DFT results

At the DFT-r2SCAN level, La2Mn2C3 (C2/m) shows a resistivity times mean free path along worst axis of 35.2 ×10⁻¹⁶ Ω m².